{"compound": "a free-standing (110) film of 8 cation layers cut from tetragonal (P42/nmc) Hf0.5Zr0.5O2", "system": "indexed on a 3.6 × 3.6 × 5.2 Å cell, Hf and Zr in alternate planes, with 2 × (O replaced by 2 F) on each face per 26 Å² cell", "method": "one-shot HSE06 on r²SCAN+rVV10 orbitals and geometries", "remark": "not checked against measurements; it may have no barrier to the lower form; only metastable; the k-mesh can miss a band edge", "ionisation energy (face with the higher vacuum level) [eV]": 8.77, "ionisation energy (face with the lower vacuum level) [eV]": 8.70, "electron affinity (face with the higher vacuum level) [eV]": 2.88, "electron affinity (face with the lower vacuum level) [eV]": 2.81, "calculated band gap (counting any surface states) [eV]": 5.89}
{"compound": "free-standing (100) slab of polar orthorhombic (Pca21) HfO2 with 6 cation layers", "system": "polar axis c, with 1 HF taken up on each face per 25 Å² cell", "method": "r²SCAN+rVV10", "remark": "the same calculation in HSE06 missed its lab check; sensitive to the arrangement of H; the k-mesh can miss a band edge", "ionisation energy (from the bulk band edge, mean of both faces) [eV]": 8.08}
{"compound": "M-phase (P21/c) ZrO2 (010) film with 6 layers of metal ions and vacuum on both sides", "system": "at +3% biaxial strain, bare", "method": "one-shot HSE06 on r²SCAN+rVV10 orbitals and geometries", "remark": "this method missed its lab check; the k-mesh can miss a band edge", "ionisation energy (from the bulk band edge, mean of both faces) [eV]": 8.84}